DFT results

[r2SCAN+rVV10] C7H5I2O2Re (#12): energy above hull = 209 meV/atom, cohesive energy = 5.05 eV/atom, density = 3.60 g/cm³, formation energy with spin-orbit coupling = -0.200 eV/atom
[r2SCAN] V3Cr7 (#12): magnetic moment = 0.18 μB/atom